Formula & Space group & Method & Remark & Result \\
\hline
Rb2TeO4 & C2/m & r2SCAN & - & volume 21 Å³ per atom \\
Sr2CaPbSe4 & P2/m & r2SCAN shifted to the HSE06 gap + spin-orbit coupling & - & refractive index at long wavelengths 2.52; electronic permittivity 6.37; refractive index at 589 nm 2.76; birefringence at long wavelengths 0.039; birefringence at 589 nm 0.081; onset of direct absorption at 1 per μm 2.60 eV \\
C$_{14}$H$_{12}$N$_4$O$_3$ & P$\bar{1}$, #2 & r2SCAN+rVV10 shifted to the HSE06 gap & - & refractive index at long wavelengths 1.81; electronic permittivity 3.27; refractive index at 589 nm 1.86; birefringence at long wavelengths 0.441; birefringence at 589 nm 0.512; Abbe number 19 \\
Ti$_6$Pd$_5$Sb (titanium palladium antimonide) & Cmmm, #65 & r2SCAN & - & calculated band gap with spin-orbit coupling 0.00 eV \\
CaY$_2$SnN (calcium yttrium tin nitride) & P4/mmm, #123 & r2SCAN & - & states at the Fermi level 0.39 per eV per atom \\
Na2TlVCl6 & P1 & r2SCAN+U+rVV10 & - & magnetisation 0.092 T \\
TlNi(BO3)2 & R-3 & HSE06 & - & calculated band gap 1.7 eV \\
Ti2CrSi6 & C222 & r2SCAN & - & reflectance (450 nm) 48 %; reflectance (550 nm) 49 %; reflectance (633 nm) 50 %; reflectance (650 nm) 49 % \\
Fe$_3$Co$_3$Si$_2$ (iron cobalt silicide) & Pmmm, #47 & r2SCAN & - & bulk modulus 226 GPa \\
Ba$_2$TiNbO$_6$ (barium titanium niobium oxide) & Fm$\bar{3}$m, #225 & r2SCAN+U & - & volume 13 Å³ per atom \\
CsSrNdBr$_6$ (cesium strontium neodymium bromide) & P$\bar{3}$1c, #163 & HSE06 & 4f levels left out & calculated least direct gap 5.70 eV \\
Mg$_2$Pd$_8$Bi intermetallic & Immm, #71 & r2SCAN & - & electrons per atom (filled shells, Pd 4d) 9.5; band centre from the Fermi level (filled shells, Pd 4d) -2.60 eV; electrons per atom (filled shells, Bi 6s) 1.6; band centre from the Fermi level (filled shells, Bi 6s) -11.76 eV; electrons per atom (filled shells, Bi 6p) 3.1; band centre from the Fermi level (filled shells, Bi 6p) -4.27 eV \\